Calculations on orthorhombic Cd4ZnS4Te [Imm2] with TASK (remark: doubtful) yield a hole mass (harmonic mean over directions) of 0.557 m_e. With MACE-MPA-0 (machine-learned potential), we obtain for tetragonal Hg2MgTe3 [I4/mmm] a volume of 29.7 Å³ per atom.